Simulation summary

## 2H-SiGe
GFN1-xTB (tight binding) results
total energy with respect to the I-4m2 structure: -408.0 meV per atom

## SiGa (P63/mmc, hexagonal)
PBE results
remark: doubtful: it includes the strain energy of another functional's geometry
total energy with respect to the I-4m2 structure: 73.14 meV per atom